DFT results

compound; symmetry; case; experiment; functional; remark; result
Lu2MgS4; I41/amd; Ag atom occupying a Mg lattice site (Ag_Mg), 1 in 4; -; DFT-PBE; doubtful: it includes the strain energy of another functional's geometry; substitution energy E_sub 3.5 eV
Al6TiW; C2/m; Ge atom occupying an Al lattice site (Ge_Al) (next to 8 Al, 1 Ti and 3 W), 1 in 18; -; DFT-PBE; -; substitution energy E_sub 0.8 eV
ordered Sn0.5Ge0.5; P3m1; P atom occupying a Ge lattice site (P_Ge) (site 1 of 3), 1 in 12; -; LDA+SOC; -; DOS near EF (about ±0.4 eV) 0.201 states/eV per atom
PtSi; -; (010) film, about 7 Å thick; -; DFT-PBE; -; electron work function 4.9 eV
HfZr2S2Se2Te2; C2; -; -; r2SCAN+D3(BJ); -; E_form -1.5 eV per atom
FLi4N; I41/a; (001) surface plane, 9.8 Å film; -; DFT-PBEsol; -; E_vac − E_VBM 2.5 eV
CoFe3Ni8; Cmmm; neutral Ni-site vacancy (V_Ni) (site 1 of 3), 24-atom cell, from the pure elements; -; DFT-PBE; -; defect formation energy 1.8 eV
HfO4Sn; P21/c; -; -; r2SCAN+rVV10; -; calculated E_gap 3.3 eV
Hf3SSe5; P3m1; neutral Hf-site vacancy (V_Hf) (site 3 of 3), 63-atom cell; -; DFT-PBE; doubtful: the moment doesn't fit the electron count, so bands are partly filled on this k-mesh; "total spin moment per cell 0.667 μ_B; maximum spin magnetic moment on a single atom 0.119 μ_B"
N3TiVZr; P3m1; -; -; DFT-r2SCAN; -; "elastic constant C33 477.1 GPa; elastic constant C44 202.2 GPa; νH 0.252; longitudinal sound velocity vl (polycrystalline) 8.911 km/s; transverse sound velocity vt of the polycrystalline aggregate 5.131 km/s; Debye temperature ΘD from the average sound velocity 786.2 K"
Al2GaP3; -; slab cut parallel to the (010) plane, about 12 Å thick ({110} on the underlying cubic axes); -; HSE06@PBE; -; E_vac − E_VBM 6.0 eV
chalcopyrite silver gallium disulfide; -; -; band gap = 2.7 eV (chalcopyrite, 298 K); DFT (LDA); -; calculated lowest direct band-gap energy E_dir 0.757 eV